Computed values

Formula  Space group  System  Theory  DOS within ~0.2 eV of EF [states/eV per atom]
delta′-Ti2N  I41/amd  (110) surface, 4.4 Å film  DFT (PBEsol)  1.253